Calculated properties

Compound, Space group, Method, Calculated band gap [eV]
KAlTe2, I4/mcm, PBEsol+D3(BJ), 1.55
tetragonal ZrW2Si2, P4/mbm, r2SCAN+SOC, 0.00